Simulation summary

Formula & Space group & System & Functional & Remark & Result & measured \\
\hline
TaTiGe & P-62m & - & DFT (r2SCAN) & - & crystal density 10.26 g/cm^3; ⟨d$_{NN}$⟩ 2.602 Å; lattice parameter a 6.863 Å; c 3.587 Å; average Ta-site bond length (11 nearest neighbors) 2.894 Å & - \\
Cs$_{2}$ZnCl$_{4}$ & I4/mmm & - & hybrid DFT (HSE06) & - & crystal density 3.519 g/cm^3; ⟨d$_{NN}$⟩ 2.759 Å; lattice parameter a 5.179 Å; c 16.64 Å; average Cs-site bond length (9 nearest neighbors) 3.580 Å & Cs2ZnCl4 (Pnma): density 3.329 g/cm³ (pycnometry) \\
PtAg$_{3}$ & Pm-3m & +1% uniaxial strain along [001] & DFT (r2SCAN) & - & crystal density 12.93 g/cm^3; ⟨d$_{NN}$⟩ 2.853 Å; distance from platinum to the closest atom in its first coordination shell 2.853 Å; distance from Pt to its farthest first-shell neighbor 2.873 Å; average transverse strain -0.398 % & - \\
Sn3STe5 & P3m1 & - & rVV10 & - & crystal density 6.123 g/cm^3; ⟨d$_{NN}$⟩ 3.035 Å; lattice parameter a 4.352 Å; c 16.96 Å; mean first-shell distance ⟨R⟩ for the Sn site 3.047 Å & - \\
Ge2Sn2S3Te & Amm2 & - & rVV10 & - & crystal density 4.901 g/cm^3; ⟨d$_{NN}$⟩ 2.597 Å; lattice parameter a 8.416 Å; cell parameter along the b axis 4.187 Å; c 11.66 Å; average Ge-site bond length (5 nearest neighbors) 2.888 Å & - \\
PbSi$_{3}$CGe$_{3}$ & Amm2 & - & DFT-PBEsol & - & crystal density 5.770 g/cm^3; ⟨d$_{NN}$⟩ 2.248 Å; lattice parameter a 3.625 Å; cell parameter along the b axis 8.372 Å; c 9.890 Å; average Pb-site bond length (4 nearest neighbors) 2.738 Å & - \\
KNa$_{2}$Sb & R3m & - & DFT (r2SCAN) & - & crystal density 2.314 g/cm^3; ⟨d$_{NN}$⟩ 3.197 Å; lattice parameter a 5.351 Å; c 17.95 Å; average Sb-site bond length (10 nearest neighbors) 3.430 Å & - \\
ZrIr2SSe5 & Cm & - & r2SCAN+rVV10 & - & crystal density 7.769 g/cm^3; ⟨d$_{NN}$⟩ 2.479 Å; lattice parameter a 13.77 Å; cell parameter along the b axis 3.636 Å; c 8.158 Å; β (conventional cell) 109.1 deg & - \\
WCo$_{3}$In$_{2}$ & P4/mmm & - & DFT (r2SCAN) & - & crystal density 11.60 g/cm^3; ⟨d$_{NN}$⟩ 2.621 Å; lattice parameter a 2.853 Å; c 10.38 Å; average Co-site bond length (12 nearest neighbors) 2.723 Å & - \\
Mn$_{7}$Al$_{2}$ & P-3m1 & - & DFT-PBEsol & doubtful & crystal density 7.264 g/cm^3; ⟨d$_{NN}$⟩ 2.356 Å; lattice parameter a 3.974 Å; c 7.330 Å; mean first-shell distance ⟨R⟩ for the Mn site 2.495 Å & - \\
Na$_{2}$CdO$_{2}$ & I4/mmm & - & DFT (r2SCAN) & - & crystal density 4.153 g/cm^3; ⟨d$_{NN}$⟩ 2.116 Å; lattice parameter a 3.370 Å; c 13.41 Å; average Na-site bond length (5 nearest neighbors) 2.400 Å & - \\
Mg$_{4}$ZnSe$_{2}$Te$_{3}$ & R3m & - & DFT (r2SCAN) & - & crystal density 3.918 g/cm^3; ⟨d$_{NN}$⟩ 2.651 Å; lattice parameter a 4.372 Å; c 54.01 Å; average Mg-site bond length (4 nearest neighbors) 2.707 Å & - \\
SnTiMoS$_{5}$Se & Cm & - & r2SCAN+rVV10 & - & crystal density 4.482 g/cm^3; ⟨d$_{NN}$⟩ 2.448 Å; lattice parameter a 13.15 Å; cell parameter along the b axis 3.429 Å; c 8.581 Å; β (conventional cell) 106.1 deg & - \\
Y$_{2}$NiAuC & P4/mmm & - & DFT (r2SCAN) & - & crystal density 8.117 g/cm^3; ⟨d$_{NN}$⟩ 2.348 Å; lattice parameter a 5.001 Å; c 3.644 Å; average Au-site bond length (8 nearest neighbors) 3.094 Å & - \\
CsClF$_{6}$ & R-3m & -1% uniaxial strain along [11-20] & DFT (r2SCAN) & - & crystal density 3.282 g/cm^3; ⟨d$_{NN}$⟩ 1.974 Å; distance from chlorine to the closest atom in its first coordination shell 1.795 Å; distance from Cl to its farthest first-shell neighbor 1.798 Å & - \\
Hf2ZnC & P63/mmc & - & DFT (r2SCAN) & - & crystal density 11.07 g/cm^3; ⟨d$_{NN}$⟩ 2.439 Å; lattice parameter a 3.258 Å; c 14.18 Å; average Hf-site bond length (3 nearest neighbors) 2.266 Å & - \\